Simulation summary

| Formula | System | Method | Remark | Energy of mixing from W2MoS3Se3 and W2MoTe3Se3 as such sheets [meV/atom] |
|---|---|---|---|---|
| W2MoTeS2Se3 | 2D form | HSE06 hybrid DFT | doubtful: it includes the strain energy of another functional's geometry | 2.021 |